Simulation summary

Crystal & System & Functional & Remark & Result \\
\hline
initially bare monoclinic HfO2(-111), then modified (O replaced by 2 Cl: 3.1 per nm²) & recoil ejection of Hf from the surface, kick along the outward normal to the Hf atom, which has 5 Hf-O and 1 Hf-Cl bonds to the surface and lies 2.63 Å below the highest atom, 1.31 nm² cell at 0 K, one trajectory after a recoil of 22.56 eV, the departing fragment being the kicked atoms with any ligands that hung on them, less any that have broken away & r2SCAN molecular dynamics & may be off, as the trajectory didn't conserve energy well & E$_{kin}$,n of the outgoing fragment at 10.41 fs 20.64 eV; E$_{kin}$,n of the outgoing fragment at 22.27 fs 17.08 eV; E$_{kin}$,n of the outgoing fragment at 35.43 fs 13.46 eV; E$_{kin}$,n of the outgoing fragment at 47.62 fs 10.56 eV; E$_{kin}$,n of the outgoing fragment at 64.22 fs 7.11 eV; E$_{kin}$,n of the outgoing fragment at 85.56 fs 4.20 eV \\
initially clean amorphous InGaZnO$_4$ in which O is replaced by 2 F, 7.7 per square nanometre & recoil ejection of In from the surface, kick along the outward normal to the In atom, which has 2 In-O and 4 In-F bonds to the surface and lies 1.78 Å below the highest atom, 1.16 nm² cell at 0 K, one trajectory after a recoil of 8.822 eV, the departing fragment being the kicked atoms with any ligands that hung on them, less any that have broken away & r2SCAN molecular dynamics & may be off, as the trajectory didn't conserve energy well; a learned potential made the glass & E$_{kin}$,n of the outgoing fragment at 226.31 fs 0.52 eV; E$_{kin}$,n of the outgoing fragment at 271.31 fs 0.46 eV \\
initially clean Al(111) surface with H at a coverage of 4.8 × 10¹⁴ cm⁻² & recoil ejection of AlH from the surface, kick along the outward normal to the group AlH as a whole, which has 3 Al-Al and 2 Al-H bonds to the surface and whose Al lies 1.49 Å below the highest atom, 0.83 nm² cell at 0 K, one trajectory after a recoil of 1.689 eV, the departing fragment being the kicked atoms with any ligands that hung on them, less any that have broken away & r2SCAN molecular dynamics & - & E$_{kin}$,n of the outgoing fragment at 16.19 fs 1.11 eV; E$_{kin}$,n of the outgoing fragment at 40.39 fs 0.39 eV; E$_{kin}$,n of the outgoing fragment at 79.67 fs 0.11 eV; E$_{kin}$,n of the outgoing fragment at 148.91 fs 0.06 eV \\